DFT results

Compound & Symmetry & Functional & Result \\
\hline
Al3Ga2N4As & Imm2 & rVV10 & near-Fermi-level density of states (DOS, window half-width ≈ 0.2 eV) 0.109 states/eV per atom \\
HgCd2S2Se & P3m1 & DFT (PBE) & a-axis length 4.263 angstrom; unit-cell edge length c 10.46 angstrom; density ρ 5.731 g/cm3; mean NN distance 2.596 angstrom; smallest first-neighbour distance of sulfur 2.571 angstrom; distance from sulfur to the furthest atom in its first coordination sphere 2.589 angstrom \\